ordered Hf<sub>0.5</sub>Zr<sub>0.5</sub>O<sub>2</sub> (Pmn2<sub>1</sub>), +3% uniaxial strain along [100], other dimensions held by DFT-r2SCAN → lowest optical phonon at the zone centre (negative if imaginary) 78.32 cm⁻¹, mean electronic relative permittivity 5.523, long-wavelength refractive index (mean over directions) 2.350
Zr<sub>4</sub>TiGa (P4/mmm) by MACE-MPA-0 (machine-learned potential) (remark: doubtful: it relaxed to a cell whose proportions differ from the given one's by over 8%; without LO-TO splitting) → highest zone-center phonon 175 cm-1
SrCaHgP<sub>2</sub> (Cmc2<sub>1</sub>) by DFT-PBEsol → transverse speed of sound in a polycrystal 2.452 km/s, elastic Debye temperature 280.8 K
ordered ZnGePSb<sub>0.5</sub>As<sub>0.5</sub> (P1), +2.4% biaxial strain in the (001) plane by DFT-r2SCAN → energy relative to the unstrained cell 8.761 meV/atom, mean in-plane stress, positive in tension 2.512 GPa